First-principles data

At the DFT (r2SCAN) level, a Si–N defect pair (Si_{Hf}–Nᵢ) in m-HfO₂ (charge +1, C1 symmetry, local vibrational mode: the 4th highest of 4, mainly a stretch of O-Si) (remark: its lab check passed, but had no case like this) shows an isotope shift of the harmonic wavenumber (³⁰Si in place of ²⁸Si at the defect's Si) of -8.3 cm-1 and an isotope shift of the harmonic wavenumber (¹⁸O in place of ¹⁶O at an O 1.65 Å from the defect's Si) of -24.5 cm-1.
At the ωB97M-V//PBE0-D3(BJ) level, the gas-phase reaction cyclo[C(CH2CH3)(SiH3)CHCHCHCH] → cyclo[CH(CH2CH3)CHCHCHCH] + SiH2 (remark: this method missed its lab check on main-group barriers) shows an activation enthalpy at 298 K (one step) of 290.6 kJ/mol.